At the r2SCAN meta-GGA level, Hf₅Si₃ (P6₃/mcm) (partner: Si(111), face: (0 0 1)) shows a work of adhesion at the interface with Si(111) calculated with the r2SCAN functional of 2.99 J m⁻² and a wetting ratio Wad/2γ with Si(111) (r²SCAN) of 0.73.